crystal & symmetry & system & functional & remark & result \\
\hline
isolated system of one neutral technetium atom and one neutral hafnium atom & - & lowest-energy electronic solution found, classical scattering integral over the repulsive part of the pair potential, energy as E$_{CM}$ & scalar-relativistic r2SCAN & not checked against measurements & elastic momentum-transfer cross section Q$_m$ at 100 eV 4.57 Å²; elastic momentum-transfer cross section Q$_m$ at 300 eV 3.13 Å²; elastic momentum-transfer cross section Q$_m$ at 1000 eV 1.88 Å²; elastic momentum-transfer cross section Q$_m$ at 3000 eV 1.06 Å² \\
first transition state in the aqueous cleavage of the Si-O bond of Si(CH=CH2)(OH)2-OSiH3 (a cluster model of a low-k film or a silane's monolayer) by acid hydrolysis with H3O⁺ & - & 3 further explicit waters, etchant at 1 mol/L, associative path; at this point: Si-O forms and 2 H transfers & B3LYP-D4/C-PCM & - & Si–O_LG distance (LG: leaving group) 1.827 Å; unsigned wavenumber of the imaginary mode 475 cm⁻¹; r(Si–O, forming) 1.963 Å; angle between the incoming and leaving groups at the reaction center 176 ° \\
polar Pca2₁ phase of ZrO$_2$ with 12.5 cat.% Ce & - & zero external stress, single Zr$_{28}$Ce$_4$O$_{64}$ SQS cell, concerted ferroelectric switching via tetragonal geometry & HSE06 on r2SCAN+rVV10 geometries & not checked against measurements & barrier height for polarization switching 24.3 meV per formula unit \\
bimolecular gas-phase exchange SnCl$_4$ + AlI$_3$ → SnCl$_3$I + AlClI$_2$ & - & - & PBE0-D3(BJ)//ωB97X-D3(BJ) & not checked against measurements & enthalpy of reaction at 298 K -31.7 kJ/mol \\
a-HfO$_2$ with OH coverage of 6.7 nm⁻² & - & O atom (bonded to C, and to Hf of the surface) of intact adsorbed CF3COOH, at a coverage of 0.84/nm² & HSE06 ΔSCF on r2SCAN+rVV10 geometries & not checked against measurements; one small patch, and a learned potential made the glass; at best metastable, as a reacted form is lower; a bond of the surface opens & E$_B$(O 1s) − E$_B$(O 1s, O bonded to C in CF$_3$COOH gas) -3.57 eV \\
gas-phase reaction Sc(nacnac)3 → Sc(nacnac)2 + nacnac & - & nacnac: N,N'-dimethyl-2,4-pentanediiminato & PBE0-D3(BJ) & not checked against measurements; the functionals disagree widely & bond dissociation enthalpy (BDE) at 298 K 382.3 kJ/mol; ΔS of reaction at T = 298 K and p = 1 bar 247 J/(mol K) \\
uncovered (0001) face of ruthenium & - & C atom (in C12H10Mo; bonded to H and 2 C, and to 2 Ru of the surface) of reacted Mo(C6H6)2 (split into C12H10Mo (on Ru) and 2 × H (on Ru)), at a coverage of 0.99/nm² & RPBE ΔSCF on r2SCAN+rVV10 geometries & its lab check passed, but had no case like this; other products may be lower & binding energy E$_b$ of the carbon 1s level with respect to the Fermi energy after calibration to one experimental line 284.75 eV \\
bimolecular gas-phase exchange RhCl(CO)$_2$ + Al(C$_2$H$_5$)$_3$ → Rh(C$_2$H$_5$)(CO)$_2$ + Al(C$_2$H$_5$)$_2$Cl & - & - & PBE0-D3(BJ)//ωB97X-D3(BJ) & not checked against measurements & enthalpy of reaction at 298 K -101.9 kJ/mol \\
Σ73 (830)[001] symmetric tilt grain boundary in fcc Rh & - & - & r²SCAN & not checked against measurements & work of separation per unit area 4.00 J/m2 \\
bare silicon (001) wafer surface, 2×1 reconstructed & - & reaction PH3(g) → PH2* + H* (dissociative adsorption) at neighbouring atoms of two dimers in one row (bare Si and bare Si), 2.36 nm² slab cell & transition-state theory on RPBE//r2SCAN+rVV10 & r2SCAN+rVV10 missed its lab check on barriers; the path was followed in a higher electronic state & log₁₀ of the first-order rate constant for reaction from the adsorbed state, in s⁻¹, at 400 °C 10.1; log₁₀ of the first-order rate constant for reaction from the adsorbed state, in s⁻¹, at 600 °C 10.7; log₁₀ of the first-order rate constant for reaction from the adsorbed state, in s⁻¹, at 800 °C 11.0; log₁₀ of the first-order rate constant for reaction from the adsorbed state, in s⁻¹, at 1000 °C 11.3 \\
MgO (magnesium monoxide) & - & phosphorus on the oxygen site (PO), lowest-energy configuration for each charge state & DD-r2SCAN & the supercell may bias an open shell's anisotropy; not checked against measurements & lowest principal elastic dipole moment at charge 0 (positive sign: defect expands the lattice) 17.5 eV; P$_2$ (q = 0), elastic dipole tensor eigenvalue with P$_1$ ≤ P$_2$ ≤ P$_3$ (positive for expansion) 25.9 eV; largest eigenvalue of the defect force-dipole tensor at charge 0 (positive when the defect expands the lattice) 25.9 eV \\
unsupported (100) nanosheet comprising 8 cationic layers of orthorhombic Pca21-Hf$_{0.5}$Zr$_{0.5}$O$_2$ & - & c-axis polarization, alternating hafnium and zirconium planes, uncovered surfaces & one-shot HSE06 on r2SCAN+rVV10 orbitals and geometries & not checked against measurements; the k-mesh can miss a band edge & bulk-referenced electron affinity (positive polarization face) 2.80 eV; electron affinity of the P− face measured from the bulk E$_C$ 3.09 eV \\
amorphous indium-zinc oxide (2:1 In:Zn) & - & In atom (bonded to 5 O; to 6 O without the defect; 3.79 Å from the defect) at interstitial H (charge -1; as a hydroxyl; nearest metals Zn at 2.5 Å, Zn at 2.6 Å, In at 2.6 Å, In at 2.6 Å and In at 2.8 Å) & r²SCAN & such values missed their lab check, which had only other elements; a learned potential made the glass; it may ionize in a larger cell; metals trap two of the electrons, and in HSE06 such forms are almost never as stable as charge +1; includes a lasting rearrangement of the glass & quadrupole coupling constant C_Q of ¹¹⁵In 228 MHz; EFG asymmetry parameter η 0.64 \\
amorphous InGaZnO4 & - & O atom (bonded to 2 Ga and 2 Zn; 4.00 Å from the defect) at an O vacancy holding one H (charge -1; as H on metal; the missing O was bonded to 2 In, 1 Ga and 1 Zn; nearest metals Zn at 1.6 Å, Ga at 2.2 Å, In at 2.4 Å, Ga at 3.1 Å and In at 3.3 Å) & HSE06 on r2SCAN geometries & such values missed their lab check; a learned potential made the glass; metals trap two of the electrons, and in HSE06 such forms are almost never as stable as charge +1 & ¹⁷O NMR quadrupolar coupling parameter C_Q -1.82 MHz \\
zincblende SiGe & F-43m & silicon vacancy (VSi), an ordered alloy, charge +1, spin 1/2, about C3v symmetry, nucleus: Si with 4 Ge at 2.40 to 2.41 Å, 6.11 Å from the atom with the most spin, mean of 3 alike & PBEsol on HSE06 geometries & sensitive to the k-mesh & Voronoi atomic spin population ρ 0.017 electrons \\
O-terminated TiN(111) with 1 ML O on the sites of the next N layer and H on 1/3 of the O atoms & - & reaction C5H13O3Si* + H* → C5H14O3Si at a full inhibitor layer of trimethoxy(propyl)silane (bound by Si(nPr)(OMe)3 + H* → SiC5H13O2* + CH4O; 1.8 per nm²), lateral cell area: 1.62 nm² & optB88-vdW//r2SCAN+rVV10 & r2SCAN+rVV10 missed its lab check on layers' densities and losses & activation energy 1.76 eV; ΔE$_{rxn}$ to the adsorbed products 1.66 eV; E$_{rxn}$, separated final state 3.60 eV; ΔE$_{des}$ (gaseous product) 1.94 eV \\
MgCl$_2$ (10-14) surface & - & ligand transfer Cl* + Hhfac → hfac* + HCl, which hands hfac to a top Mg atom (originally bonded to 5 Cl), lateral cell area of 1.56 nm² & HSE06-D3(BJ)//r2SCAN+rVV10 & r2SCAN+rVV10 missed its lab check on barriers; a higher saddle may lie on the way; a lower path may exist; the barrier may be largely the molecule's release from another site; the saddle may be that of another motion & activation barrier relative to the adsorbed state 0.84 eV; TS energy relative to separated reactants 0.11 eV; transition-state energy relative to the adsorbed products 0.13 eV; overall energy barrier, desorption included (largest energy rise from any state to any later state) 0.89 eV \\
amorphous In-Ga oxide (In:Ga = 1:2) & - & H atom (of a hydroxyl; nearest O at 0.979 and 1.76 Å; its O has In at 2.10 Å (which has 5 O), In at 2.15 Å (6 O)) at interstitial H (charge -1; as a hydroxyl; nearest metals Ga at 2.5 Å, In at 2.6 Å, Ga at 2.7 Å, In at 2.7 Å and In at 3.5 Å) & r²SCAN & such values missed their lab check, which had only other elements; a learned potential made the glass; metals trap two of the electrons, and in HSE06 such forms are almost never as stable as charge +1; includes a lasting rearrangement of the glass & ²H C_Q 0.242 MHz; EFG asymmetry parameter η 0.10 \\
gaseous IrF(NH2) & - & name: amidofluoroiridium & ωB97X-D3(BJ) & a ground state's spin is unsure & R_Ir–F 1.847 Å; R_Ir–N 1.828 Å; angle subtended at Ir by F and N 155 ° \\
In-Ga-Zn oxide (amorphous, 3:1:1 metal atomic ratio) & - & 42 In atoms, non-defective cell, melt-quench realization 2 & HSE06 on r2SCAN geometries & such values missed their lab check, which had only other elements; a learned potential made the glass & average absolute nuclear quadrupole coupling constant C_Q of ¹¹⁵In across all sites 217 MHz; average magnitude of C_Q(¹¹⁵In) for the 15 In atoms bonded to 5 O 234 MHz; average magnitude of C_Q(¹¹⁵In) for the 25 In atoms bonded to 6 O 209 MHz \\
zincblende carborundum & - & magnesium on the carbon site (MgC), charge state +4, off-site Mg (interstitial–vacancy-like), free-carrier scattering neglected, defect concentration 1×10²⁰ cm⁻³ & PBEsol (partly with r2SCAN force constants) + T-matrix and Boltzmann transport & the same calculation in r2SCAN missed its lab check on dopants that give free carriers; the defect's scattering is probably a little low; may not be converged in the phonon mesh; from a small supercell, whose images affect the defect strongly & κ$_L$ at 200 K 223 W/m·K; κ$_L$ at 400 K 132 W/m·K; κ$_L$ at 600 K 96.8 W/m·K \\
Gd,Si-codoped polar orthorhombic (Pca2_1) HfO$_2$ with Gd on 6.25% and Si on 3.12% of the cation sites and compensating vacancies on 1.56% of the O sites & - & zero external stress, single Hf$_{29}$Gd$_2$SiO$_{63}$ SQS cell, concerted ferroelectric switching via tetragonal geometry & r2SCAN+rVV10 & 4f levels left out & volume per cation at the transition state 33.58 Å^3; theoretical band gap E$_g$ (at the transition state) 4.31 eV \\
hydrogen interstitial (H_i) in amorphous In-Zn oxide with In:Zn = 5:1 & - & realization no. 4 of the 174-atom cell & DD-PBE0 + transition-state theory with r2SCAN prefactors & a learned potential made the glass; the activation energy is too high, to judge by measurements & Arrhenius activation energy of the defect diffusivity (q = +1, 100–400 °C) 1.29 eV; base-10 logarithm of the diffusivity prefactor D$_0$ in cm²/s in the +1 charge state, 100–400 °C -1.8 \\
P42/mnm SnO$_2$ with [Br_O] = 1.7×10²¹ cm⁻³ (3.12% of O sites) & - & periodic array of neutral dopants, at the undoped r2SCAN lattice, site symmetry m, no spin-orbit coupling & r²SCAN & not checked against measurements; another form is close in energy, and other methods may prefer it & Fermi-surface band velocity as a fraction of the undoped band's, corrected for folding by the dopant superlattice 0.96; spectral weight of the band crossing E$_F$ after unfolding 93 %; fraction of the band's weight on bromine at the Fermi surface 2.2 %; replaced-atom character of the undoped band at the Fermi surface 1.5 % \\